Simulation summary

With r2SCAN, we obtain for the Cr_Pt defect in a sheet of MnPt₃O₈ (1/9 substitution) an ionization potential of 7.4 eV. Calculations on a two-dimensional crystal of tetragonal V₃S₂ in I4/mmm (2-layer) with r²SCAN+D3(BJ) yield a cleavage energy of 0.8 J m-2. With PBEsol, we obtain for tetragonal MgY₄In₃ (100) in I4/mmm (7.9 Å thin film) a density of states within about 0.2 eV of the Fermi energy of 1.126 states/eV per atom. With PBEsol, we obtain for cubic KAt (potassium astatide) in Fm-3m a formation enthalpy of -1.4 eV per atom. With MACE-MPA-0 (machine-learned potential), we obtain for tetragonal Hf₂Zr₂NbN₅ in I4mm a V/N of 12 Å^3/atom. With HSE06, we obtain for monoclinic V₈AlGe₂ (001) in C2/m (16.8 Å thin film) (remark: doubtful: a missing or small moment may come from starting with too little spin, or none) an electron work function of 3.7 eV. With r2SCAN, we obtain for the V_La[0] defect in trigonal Mg₆La₂Si₃ in P31m (66 atoms per supercell, pure elements as reference) an E_form of 3.8 eV. Calculations on the V_Te[0] defect in orthorhombic Pb₄S₃Te in Amm2 (32-site supercell) with PBEsol yield a calculated energy gap between occupied and unoccupied states of 0.000 eV. With GAM, we obtain for tetragonal Pt₄Ni₄Ga (100) in I4/mmm (7.8 Å thin film) (remark: doubtful: it includes the strain energy of another functional's geometry) an E_surf of 2.1 J m-2. With r2SCAN, we obtain for the Pb_In defect (next to 2 In and 8 Sb) in tetragonal In₆AsSb₅ in P4mm (1/12 substitution) a substitution energy of 0.1 eV. Calculations on the Sn_Sb defect (site 2 of 3) in triclinic BiSb₃Se₄Te₂ in P1 (1/9 substitution) with r²SCAN+D3(BJ) yield a unit cell dimension a of 4.124 Å, a unit-cell edge length b of 7.175 Å, a unit-cell parameter c of 10.21 Å, an average nearest-neighbor distance at the 3-coordinate dopant site of 2.793 Å and a change in average atomic volume of -0.815 %. With r2SCAN, we obtain for the Sn_Bi defect in rhombohedral CsLiTlBi in R3m (1/8 substitution) a unit cell dimension a of 4.932 Å, a unit-cell parameter c of 21.43 Å, an average nearest-neighbor distance at the 3-coordinate dopant site of 2.836 Å and a change in average atomic volume of -0.566 %.